Simulation summary

V_O with added H near the a-ZrO2/a-Al2O3 interface, z = 1.8 Å into amorphous ZrO2, with z = 0 at interface 1 | TASK (remark: one site in one model; a metastable level in HSE06; the passivant doesn't stay bonded at the defect; its depth differs with its charge; the same calculation in HSE06 missed its lab check) | thermodynamic charge-state transition energy (+3/+2) measured from the valence band top of amorphous ZrO2: 3.69 eV | thermodynamic charge-state transition energy (+2/+1) measured from the valence band top of amorphous ZrO2: 0.99 eV
elementary step HfH(NH2)Cl* → HfHCl* + NH2* on HfN(100) with mixed Hf/N termination | RPBE//rev-vdW-DF2 (remark: this method puts whole depositions too far uphill) | ΔE of reaction with adsorbates at infinite separation: 0.78 eV
a-InGaO (In:Ga = 1:2), Ga atom (bonded to 5 O; 3.50 Å from the defect) at interstitial H (charge -1; as H on metal; nearest metals Ga at 1.7 Å, In at 1.9 Å, In at 2.4 Å, Ga at 2.9 Å and Ga at 3.4 Å) | DFT (r2SCAN) (remark: not checked against measurements; a learned potential made the glass; usually not the lowest form at this charge; without the cell's charged background, about 0.2 eV higher per unit of positive charge; with the core hole its sign may differ) | Ga 1s binding energy shift in the initial-state approximation, relative to the Ga mean in the pristine film: -0.14 eV | initial-state Ga 1s core-level shift (CLS) from the same atom's binding energy in the pristine structure: -0.15 eV
a-GaZnO (Ga:Zn = 2:1), Ga atom (with a share of the trapped electrons; neighbours O at 1.85, 1.94 and 1.99 Å; nearest metal Ga at 2.38 Å; 2.45 Å from the defect) at interstitial H (charge -1; as a hydroxyl; nearest metals Ga at 2.4 Å, Zn at 2.5 Å, Ga at 2.7 Å, Zn at 2.8 Å and Ga at 2.9 Å) | HSE06 on r2SCAN geometries (remark: such values missed their lab check; a learned potential made the glass; metals trap two of the electrons; includes a lasting rearrangement of the glass; the sign means little, as η is near 1) | ⁷¹Ga quadrupole coupling constant (C_Q): -30.4 MHz | electric field gradient asymmetry parameter: 0.89
MgAl2O4 spinel [Fd-3m], Ni on Al's site | hybrid DFT (HSE06) (remark: a further charge may be stable; this method missed its lab check) | highest stable charge state: 1 e
monoclinic HfO2 [P21/c], Sr on Hf's site next to a vacancy of O, on the O site with 3 Hf neighbours at a mean 2.08 Å, net spin 0 μB at charge +2 and 1 μB at charge +1, in a metastable form at charge +1 | hybrid DFT (HSE06) (remark: one charge is never the lowest (negative U); the host also self-traps holes; such values missed their lab check) | free-to-bound emission linewidth at 0 K (hole capture in charge state +1): 0.52 eV
pristine m-ZrO2(-111), ordered monolayer of the phosphonic acid C11H26NO3P (R-PO(OH)2 → RPO3H* + H*, R = 11-aminoundecyl, H* on a surface anion), surface density 4.51 molecules per nm², 2 in each cell | rev-vdW-DF2 (remark: this kind of calculation missed its lab check; a proton has passed between the heads, so the equation gives their average form) | coating thickness t (highest atom of the surface before coating to highest atom of the monolayer, H ignored): 14.8 Å
C on Si's site with added F near the interface of nitrided SiO2 on the polar faces of 4H-SiC, 3.2 Å into 4H-SiC from interface 1, Si face (0001) of 4H-SiC against nitrided SiO2 | hybrid DFT (HSE06) (remark: one site in one model; the passivant doesn't stay bonded at the defect; not checked against measurements) | binding energy (positive if bound) relative to interstitial F 7.3 Å into the 4H-SiC, Fermi level at the VBM of 4H-SiC: 1.90 eV